Computed values

- Zr3V2C5 [C2/m, No. 12], neutral Zr vacancy (Vac_Zr) (site 2 of 2), 30-atom cell: HISS density of states within about 0.4 eV of the Fermi level 0.162 states/eV per atom